{"formula": "bare monoclinic HfO2(001)", "case": "Cl atom (in Cl4Ta; bonded to Ta; one of 2 alike) of reacted TaCl5 (split into Cl4Ta (on Hf and O) and Cl (on Hf)), coverage 0.95 per nm²", "xc": "r²SCAN+rVV10", "remark": "the surface is metastable, as it has a lower form; other products may be lower", "d(Cl–Ta) [angstrom]": 2.32, "vertical distance above the highest heavy atom of the adsorbate-free surface [angstrom]": 3.1}